interstitial H near the interface of Al2O3 on cation-terminated In0.5Ga0.5As(001), 4.4 Å into the amorphous Al2O3 from interface 1, the upper cation-terminated (001) face of In0.5Ga0.5As against Al2O3, bonded to 1 O at charge +1, bonded to 1 Al at charge -1, Fermi level at the VBM of In0.5Ga0.5As, against H2 molecules
functional: hybrid DFT (HSE06)
remark: one site in one model; not checked against measurements
defect formation energy in charge state 0: 2.32 eV
defect formation energy in charge state -1: 1.62 eV

an interstitial O2 molecule in amorphous In-Ga-Zn oxide (In:Ga:Zn = 3:1:2), at a site beside a void where it rests at charge 0 as a triplet O2 molecule, with O bonded to Zn at 2.27 Å, and O bonded to Zn at 2.13 Å, Fermi level at the conduction band minimum, against O2 gas
functional: hybrid DFT (HSE06)
remark: a learned potential made the glass; not checked against measurements, and a related check on crystals missed; without dispersion; one site in one model; includes a lasting rearrangement of the glass
formation energy in charge state -1: 0.51 eV
formation energy in charge state -2: 0.26 eV